We ran HISS on interstitial H near the interface of GeO2 on Ge(001) (2.5 Å into the Ge from interface 2, bonded to 1 O at charge +1, bonded to 1 Ge at charge -1) (remark: one site in one model; a metastable level in HSE06; includes a wider rearrangement of the stack; the same calculation in HSE06 missed its lab check) and found that its (0/-1) charge transition level above the Ge VBM is 0.38 eV.